Calculated properties

substitutional N on an O site with added H near the amorphous HfO2/amorphous InGaZn4O7 interface, 6.7 Å into the a-InGaZn4O7 from interface 1
functional: r2SCAN meta-GGA
remark: one site in one model; the glass itself may hold the carrier; the passivant doesn't stay bonded at the defect; includes a wider rearrangement of the stack; an unsure charge correction; its depth differs with its charge; the same calculation in HSE06 missed its lab check
+6/0 trap level above the valence band edge of amorphous InGaZn4O7: 0.86 eV